Calculated properties

WC run on Ti₂SiGe [Pmmm], +3% shear strain between [010] and [001] finished: density of states within about 0.2 eV of the Fermi level = 0.557 states/eV per atom
PBE+D3(BJ) run on ZrPCl [P3m1] finished: volume = 22.9 Å³ per atom